Calculated properties

Task: estimate the ωB97M-V//ωB97X-D3(BJ) result for the reactant complex of the gas-phase ligand exchange WO2Cl2 + Al(N(CH3)2)3 → WO2(N(CH3)2)Cl + Al(N(CH3)2)2Cl (singlet) (remark: not checked against measurements).
Answer: H − H(separated reactants) at 298 K -162.5 kJ/mol

Task: estimate the r2SCAN+rVV10//rev-vdW-DF2 result for HCOOH adsorbed on the Mo(321) surface at an ethylbenzene precoverage of 1.2 nm⁻² (1.67 nm² cell, PhEt: ethylbenzene) (remark: the same calculation in rev-vdW-DF2 missed its lab check on clean surfaces).
Answer: adsorption energy E$_{ads}$ (negative = bound) -2.13 eV

Task: estimate the r2SCAN+rVV10 result for a C atom (in a molecule with no bond to the surface; bonded to 2 H, O and C; one of 2 alike) of intact adsorbed SiHMe(OEt)2 on (101) surface of α-cristobalite SiO$_2$ with a single-silanol density of 4.9 nm⁻² (adsorbed at an areal density of 0.61/nm²).
Answer: minimum bond distance r$_{min}$(C–H) 1.09 Å, longest C–H bond 1.10 Å, r(C-O) 1.45 Å, C–C bond length 1.51 Å and z coordinate relative to the highest non-hydrogen atom of the slab without adsorbate 1.9 Å

Q: What does harmonic transition-state theory on optB88-vdW//rev-vdW-DF2 give for the reaction Rh(hfac)(CO)2* → Rh(CF3C(O)CC(CF3)O)(CO)2* + H* on Rh(211) precovered with 5.6 Al per nm² (1.78 nm² cell, hfac: hexafluoroacetylacetonate) (remark: the same calculation in rev-vdW-DF2 missed its lab check on clean surfaces' barriers; it may split as it lands; the barrier may be too low, as DFT didn't follow the whole path; may be too fast, as any rise to the separated fragments isn't counted)?
A: The log10 k$_{fwd}$ (s⁻¹) at 200 °C is -9.2, the log10 k$_{fwd}$ (s⁻¹) at 300 °C is -5.1 and the log10 k$_{fwd}$ (s⁻¹) at 400 °C is -2.3.

Task: estimate the dielectric-dependent r2SCAN hybrid on r2SCAN geometries result for S_C at the C core of the Frank partial bounding an intrinsic stacking fault in SiC (silicon carbide) in P6$_3$mc (4H polytype, b = 1/4[0001], ξ along ⟨11-20⟩, faulted (0001) plane, lowest-energy core among those searched, 12.3 Å line length per defect) (remark: the same calculation in r2SCAN missed its lab check in Si).
Answer: binding energy to the dislocation (positive = attractive) for a mid-gap Fermi level, charge state +1 at the core and +2 in the bulk 1.84 eV

Q: What does r2SCAN+rVV10 give for the reaction Na-O + NH3 → Na-NH2 + H-O of one molecule with one Na-O bond in Na$_2$Si$_2$O$_5$ in non-crystalline form (one site picked for a low TS, d(Na–O) = 2.27 Å, CN(attacked Na) = 4 O, CN(leaving O) = 1 Si + 3 Na, angles to the bond at O = 88°, 120°, 139°) (remark: barely checked against measurements; a learned potential made the glass; other bonds change too; probably about 0.2 eV too low, to judge by coupled cluster on molecules; the search is unsure in glasses with a metal; includes a lasting rearrangement of the glass; a higher saddle may lie on the way)?
A: The transition state energy E$_{TS}$ (referenced to the free gas and pristine glass) is 0.34 eV.

Task: estimate the optB88-vdW//rev-vdW-DF2 result for CH$_3$N(CH$_3$)CH$_2$CHN(CH$_3$)CH$_3$* dissociation to CH$_3$N(CH$_3$)CHCH$_2$* and N(CH$_3$)$_2$* on the mixed Ni/Si termination of NiSi(010) (b < a < c setting) (remark: the same calculation in rev-vdW-DF2 missed its lab check).
Answer: energy barrier for the surface reaction from the adsorbed initial state 1.26 eV

Q: What does RPBE//r2SCAN+rVV10 give for the reaction Al* + F* + Zn(C2H5)2(g) → Al(C2H5)* + ZnF(C2H5)(g) at a top Al atom (originally bonded to 5 F) on (11$\bar{2}$0) surface of α-AlF$_3$ (simulation cell with a 1.39 nm² cross-section parallel to the surface) (remark: not checked against measurements)?
A: The energy of reaction for ligand uptake is 0.76 eV.

Q: What does LAK ΔSCF on r2SCAN geometries give for an O atom (of a hydroxyl; neighbours Ga at 1.89 Å (which has 5 O), Zn at 1.95 Å (4 O); H at 0.985 Å; 0.99 Å from the defect) at interstitial H (charge -1; as a hydroxyl; nearest metals Zn at 2.4 Å, Zn at 2.5 Å, Ga at 2.5 Å, In at 2.8 Å and Ga at 3.0 Å) in a-InGaZnO (In:Ga:Zn = 2:1:3) (remark: a learned potential made the glass; metals trap two of the electrons, and in HSE06 such forms are almost never as stable as charge +1; includes a lasting rearrangement of the glass; without the cell's charged background, about 0.2 eV higher per unit of positive charge)?
A: The XPS chemical shift ΔE$_b$ of the O 1s level relative to its mean in the defect-free film is 1.08 eV.

Q: What does DD-PBE0 on HSE06 geometries give for the N-Ga pair (N$_{\mathrm{As}}$–Ga$_{\mathrm{As}}$) in zinc-blende gallium arsenide (charge -1, spin 1/2, about C1 symmetry, nucleus: As with 4 Ga at 2.45 to 2.50 Å, 4.0 Å from the atom with the most spin) (remark: the isotropic part lacks core polarization)?
A: The ⁷⁵As isotropic hfcc is 49.8 MHz and the axial hyperfine interaction parameter b for ⁷⁵As (where A∥ = a + 2b) is 18.5 MHz.

Q: What does r2SCAN on r2SCAN+rVV10 geometries give for one NO molecule in TiSi$_2$O$_6$ in non-crystalline form (at one cell's bottleneck, in a ring of 2 Ti, 4 Si and 6 O atoms, centred 1.88 Å from the nearest atom of the undisturbed glass, closest contact N to O 2.46 Å) (remark: not checked against measurements; a learned potential made the glass; the search can miss sites where the gas takes an electron or reacts)?
A: The overall permeation barrier along the optimal minimum-energy path (MEP) through the glass, referenced to the isolated gas species is 0.97 eV.

Q: What does r2SCAN-D4//rev-vdW-DF2 give for the Be$_4$(NO$_3$)$_6$O crystal (crystal of discrete molecules, P3, 3 f.u. per primitive cell) (remark: the same calculation in rev-vdW-DF2 missed its lab check on differences between like compounds)?
A: The static energy of sublimation ΔE$_{sub}$, phonons and molecular vibrations excluded is 119.1 kJ/mol, the sublimation enthalpy ΔH$_{sub}$ at 298 K is 114.3 kJ/mol and the D4 term of the sublimation energy excluding zero-point and thermal effects is 67.0 kJ/mol.

Q: What does r2SCAN+rVV10 give for HBr/a-InGaZnO$_4$ (coverage 7.7 nm⁻², clean starting surface) (simulation cell with a 1.16 nm² cross-section parallel to the surface) (remark: a rebuilt layer, which a real surface needn't reach; one patch of a glass that a learned potential made)?
A: The average Bader atomic charge before the modification, for lifted surface O bonded to 2 of the added H is -1.22 e, the mean Bader charge after the modification, lifted surface O bonded to 2 H of the added atoms is -1.23 e, the avg. O–Zn backbond length, pre-modification (only bonds left intact, raised surface O with 2 added H attached) is 1.905 Å and the average length of the remaining back bonds to Zn on the modified surface, for lifted surface O binding 2 added H is 2.079 Å.

Task: estimate the HSE06 on r2SCAN geometries result for CdS (cadmium sulfide) in F$\bar{4}$3m (sheared along [1$\bar{1}$0] on (111), cell otherwise free to relax) (remark: the same calculation in r2SCAN missed its lab check).
Answer: ideal shear strength (estimated at the r2SCAN peak strain) 2.85 GPa

Task: estimate the r2SCAN+rVV10 result for the reaction Cl* + H* → HCl(g) (recombinative desorption) at facing atoms of two dimer rows (Ge-Cl and Sn-H) on otherwise clean Ge(001)-2×1 (2.56 nm² cell) (remark: not checked against measurements).
Answer: reaction energy ΔE$_r$ to the isolated products 1.25 eV, E$_{rxn}$, adsorbed final state, no desorption 0.91 eV and desorption energy of the gas-phase product 0.35 eV

Q: What does rev-vdW-DF2 give for an ordered monolayer of the carboxylic acid C8H8O2 (R-COOH → RCOO* + H*, R = benzyl, H* on a surface anion) on bare monoclinic ZrO2(-111) (2.25 molecules per nm², 1 per cell) (remark: this kind of calculation missed its lab check; such changes were mostly too negative)?
A: The work function change upon coating (vacuum level shift, no band bending) is -1.13 eV.

Task: estimate the PBEsol result for tetragonal (P42/nmc) Hf0.5Zr0.5O2 with Mg on 6.25% of the cation sites and W on 6.25% of the cation sites (stress-free, one quasi-random Hf14Zr14Mg2W2O64 cell) (remark: not checked against measurements; the tetragonal cell is distorted, and is tetragonal only on average).
Answer: pseudocubic short-axis length 5.051 Å, intermediate pseudocubic lattice constant 5.060 Å and longest pseudocubic lattice parameter 5.228 Å

Task: estimate the r2SCAN result for an O vacancy near the interface of amorphous Hf0.5Zr0.5O2 on amorphous SiO2 (1.2 Å into the amorphous Hf0.5Zr0.5O2 from interface 1, total charge 0, reaction: the O vacancy + H2 → 2 H on its cations) (remark: one path at one site in one model; the H2 is bound to the site; the start differs between HSE06 and r2SCAN; only H's modes are counted; not checked against measurements).
Answer: ΔE$_{ZPE}$‡ (forward, H) -0.045 eV, zero-point vibrational energy (ZPVE) correction to the forward barrier height, deuterium case -0.032 eV, ΔZPE of the reverse barrier with hydrogen -0.069 eV, zero-point contribution to the barrier of the back reaction with deuterium -0.049 eV, zero-point vibrational energy (ZPVE) correction to the energy of reaction, with H 0.024 eV and ZPE correction to the reaction energy (D) 0.017 eV

Task: estimate the PBEsol result for an ordered substitutional alloy with Se occupying 1/16 of the Ge sites in Ge (germanium) in Fd$\bar{3}$m (neutral Ge$_{15}$Se supercell, space group F$\bar{4}$3m, (111)[11$\bar{2}$] shear, all other stress components relaxed).
Answer: τ$_{true}$(γ = 1.4%) 0.30 GPa, τ$_{true}$(γ = 3.5%) 0.69 GPa, τ$_{true}$(γ = 7%) 1.16 GPa, τ$_{true}$(γ = 10.5%) 1.58 GPa, τ$_{true}$(γ = 14%) 1.97 GPa and τ$_{true}$(γ = 17.5%) 2.33 GPa

Task: estimate the r2SCAN result for an ordered substitutional alloy with Zn occupying 1/16 of the W sites in W (tungsten) in Im$\bar{3}$m (W$_{15}$Zn (Pm-3m), neutral cell).
Answer: mean lattice parameter ⟨a⟩ (host-cell basis) 3.160 Å

Task: estimate the optB88-vdW//rev-vdW-DF2 result for the reaction COH* → OH* + C* on Al-terminated D023-ZrAl3(110) (remark: not checked against measurements).
Answer: surface reaction energy ΔE, each adsorbate in its own cell -2.12 eV

Q: What does ωB97M-V/SMD//B3LYP-D4 with 12 explicit outer waters and a learned potential's vibrations give for the aqueous conversion of [Bi(C6H5O2)(H2O)7]²⁺ (dodecahedral, singlet, ligand bound by 1 phenolic O, protonated at phenolic O) to [Bi(C6H5O2)(H2O)5]²⁺ (capped trigonal prismatic, singlet, ligand bound by 1 phenolic O and 1 phenolic OH, protonated at coordinated phenolic O) (balanced by liquid water; ligand, in any protonation state: catecholate) (remark: not checked against measurements; unsure by about 10 kJ/mol)?
A: The standard Gibbs energy change (ΔG°, 25 °C) is 12.0 kJ/mol.

Q: What does r2SCAN+rVV10 give for the band of the rock of NH2 bonded to Si (2 modes per cell) at the reacting site after the step N-H* + SiMe3(NMe2) → N-SiMe3* + HNMe2 on NH$_2$/H-terminated Si(100)-(2×1) (one of each per dimer, all NH$_2$ on the same side of the dimer row) (cell covering 1.2 square nanometres) (remark: not checked against measurements; the product may have lower forms)?
A: The IR intensity per cell with the field normal to the surface is 0.4 km/mol.

Q: What does r2SCAN give for a Zn atom (bonded to 4 O and 1 H; to 4 O without the defect; 1.74 Å from the defect) at an O vacancy with two H 4.1 and 4.2 Å away (charge 0; as two H on metals; the missing O was bonded to 4 In; the metals nearest to the vacant site are In at 2.3 Å, In at 2.6 Å, In at 2.6 Å, In at 2.8 Å and Zn at 3.0 Å) in amorphous In-Zn oxide (In:Zn = 1:2) (remark: such values missed their lab check; a learned potential made the glass)?
A: The ⁶⁷Zn quadrupolar coupling constant C_Q is -13.5 MHz and the η$_Q$ is 0.63.